| Crystal | System | Functional | Remark | Shortest Ru-Al distance from the solute [Å] | Shortest Ru-Ni distance from the solute [Å] | QTAIM charge of the Ru solute [e] | Voronoi cell volume of the Ru solute [Å3] |
|---|---|---|---|---|---|---|---|
| interfacial Ru replacing Ni in the CSL-matched NiAl(110)/AlN(000-1) interface with N-terminated wurtzite AlN | lowest-energy site, one solute atom per 0.93 nm², 8:11 surface unit cell match, twist angle 12.4°, AlN strain 3.7% and -2.7% | r2SCAN | an idealized interface, with no sites tried inside the AlN | 2.44 | 2.73 | -3.10 | 12.3 |